First-principles data

A sheet of USb2O6 (C2/m) (2 layers) was studied in LDA, where its conduction band minimum below the vacuum level equals 4.52 eV. Within HSE06, the (010) surface of SnPbSTe (Cm) (6.4-Å-thick slab) is found to have a conduction band minimum below the vacuum level of 3.83 eV. The neutral bromine vacancy in a sheet of ZrSHBr (supercell size: 48 atoms) was studied in HSE06 (remark: doubtful), where its conduction band minimum below the vacuum level equals 5.26 eV. Within HSE06+D3, a sheet of PtSe2Br2 (C2/m) (3 layers) is found to have a conduction band minimum below the vacuum level of 5.17 eV. The (110) surface of Ti3Ba2Se8 (C2/m) (13.2-Å-thick slab) was studied in HSE06, where its conduction band minimum below the vacuum level equals 3.38 eV. Within HSE06, the (11-20) surface of Bi2AlGa (R3m) (9.0-Å-thick slab) is found to have a conduction band minimum below the vacuum level of 3.63 eV. The (11-20) surface of Ba2PI (R-3m) (7.0-Å-thick slab) was studied in HSE12+SOC, where its conduction band minimum below the vacuum level equals 1.87 eV. The (100) surface of KCsS (P4/nmm) (10.1-Å-thick slab) was studied in r2SCAN, where its conduction band minimum below the vacuum level equals 0.77 eV. The (11-20) surface of ZnReF6 (R-3) (7.8 Å film) was studied in HSE06, where its conduction band minimum below the vacuum level equals 4.42 eV. The (001) surface of CsI2Br (Pnma) (14.5-Å-thick slab) was studied in PBEsol+D3(BJ), where its conduction band minimum below the vacuum level equals 3.99 eV. The (110) surface of ZnMgSe2 (Pna2_1) (10.7-Å-thick slab) was studied in r2SCAN+rVV10, where its conduction band minimum below the vacuum level equals 3.39 eV. Within HSE12s, the (010) surface of Cd4MgSe5 (Cm) (6.4-Å-thick slab) is found to have a conduction band minimum below the vacuum level of 3.74 eV.